Computed values

ZrNbAl4 (F-43m)
functional: DFT-HSE06
incompressibility: 136 GPa

orthorhombic BeCdSe2 (Pmc2_1)
functional: PET-OMat-S (machine-learned potential)
incompressibility: 56 GPa